DFT results

La₂ZnIn₈ (P4/mmm, #123)
functional: r2SCAN
⟨q_Bader⟩(La): 1.24 e
⟨q_Bader⟩(Zn): -0.17 e
⟨q_Bader⟩(In): -0.29 e

Cs₃Rb₂PuO₆ (C2/m, #12)
functional: r2SCAN+U
E_above_hull: 0.0 meV per atom
crystallographic density Dx: 5.73 g/cm^3

Mg2TaRh5B2 (P4/mbm)
functional: r2SCAN
mean ε2 over 800–2500 nm (interband only, no Drude term): 29

Ba₂MgTe₃ (Pnma, #62)
functional: HSE06
calculated band gap: 2.2 eV

BaLaMnTe4 (P21/m)
functional: r2SCAN+rVV10
bulk modulus B0: 36 GPa

triclinic Mg₂V₂O₇
functional: r2SCAN shifted to the HSE06 gap
index of refraction at 589 nm along a principal axis tilted 35° from b: 1.97
real part of the refractive index at 589 nm with the electric field 36° off the a axis: 2.09
principal index of refraction at λ = 589 nm with vibration direction 27° from c: 2.16

CaZn4 (I4/mmm)
functional: r2SCAN
remark: metallic, and in good metals electrons carry most of the heat
Wiedemann–Franz estimate of κe at room temperature: 60 W/m-K
ratio of bulk modulus to shear modulus: 3.56
longitudinal wave speed cL: 3.98 km/s
sound velocity vT (shear mode): 1.80 km/s
average sound velocity: 2.03 km/s
Debye characteristic temperature: 228 K
minimum lattice thermal conductivity κ_min: 0.60 W/m-K

K₂TlCrCl₈ (P2/m, #10)
functional: r2SCAN+U+rVV10
electron effective mass me* along the b direction: 0.54 m_e
electron effective mass at 6° from [101]: 1.6 m_e
effective mass of electrons in the [10−1] direction: 10 m_e

Pd₈As₂Se (C2/m, #12)
functional: r2SCAN
formation enthalpy: -0.3 eV/atom

Mg4CoSn (Immm)
functional: r2SCAN
magnitude of the Co spin magnetic moment with spin-orbit coupling: 1.39 μ_B
total spin mag. moment incl. SO coupling: 1.05 μB per formula unit

Cs₂MoI₆ (Fm-3m, #225)
functional: r2SCAN+U+rVV10
formation enthalpy: -1.0 eV/atom

Au₈Zn₃In₂ (Cmmm, #65)
functional: r2SCAN
Re εr at 633 nm wavelength: -16
imaginary part of the relative permittivity at 633 nm: 11